Simulation summary

formula & space group & case & functional & remark & result \\
\hline
monoclinic Au2K3RbP2 & Pm & neutral Au-on-Rb antisite, 32-atom cell, from the pure elements & DFT (LDA) & doubtful: it includes the strain energy of another functional's geometry & E_form 0.68 eV \\
trigonal Al2Hf8C3N3 & P-3m1 & neutral N vacancy (site 1 of 2), 48-atom cell & MGGAC & - & electronic DOS in a window of about ±0.4 eV centered on the Fermi energy 0.283 states/eV per atom \\
tetragonal Al5Ni2TaTi2(100) slab & P4/mbm & 4.3 Å film & DFT-HSE06 & doubtful: it includes the strain energy of another functional's geometry & E_surf 1.85 J m-2 \\
tetragonal RhCrTi2 & P4/mmm & - & WC & - & electronic DOS in a window of about ±0.4 eV centered on the Fermi energy 0.830 states/eV per atom \\
Ti2TaSn & P4/mmm & (110) surface, 9.6 Å film & PET-OMat-S (machine-learned potential) & - & E_surf 1.58 J m-2 \\
tetragonal In2ZnAg9 & P4/mmm & neutral In-on-Ag antisite (site 3 of 4), 24-atom cell, from the pure elements & BLYP & doubtful: it includes the strain energy of another functional's geometry & E_form 0.88 eV \\
LaYRhCu & F-43m & - & DFT-PBEsol & - & bulk elastic modulus 87 GPa \\
hexagonal TiHfN2(11-20) slab & P63/mmc & 4.6 Å film & optB88-vdW & doubtful: it includes the strain energy of another functional's geometry & E_surf 2.90 J m-2 \\
monoclinic Ga2InTe2Se & Cm & freestanding sheet, 2 layers & PBEsol+D3 & - & electron affinity (EA) 3.92 eV \\
rhombohedral MoNiF6 & R-3 & neutral H in an interstitial position, 32-atom cell & DFT-r2SCAN & - & M_tot per cell 1 μB \\
InAl8 & I4/mmm & (100) surface, 8.8 Å film & DFT-PBEsol & - & E_surf 1.00 J m-2 \\
cubic RuTaLiSi & F-43m & - & DFT-r2SCAN & - & V/N 13.6 Å3/atom \\